Calculated properties

| crystal | symmetry | case | functional | result |
|---|---|---|---|---|
| Ba2Nb3O8 | C2/m | - | r2SCAN | density of states within about 0.4 eV of the Fermi level 0.344 states/eV per atom |
| K₂SnSeTe | P2₁/m, No. 11 | +1.5% uniaxial deformation along [010] | HSE06 | longest distance from Se to its first shell of neighbours 2.579 Å; mean transverse strain -0.311 % |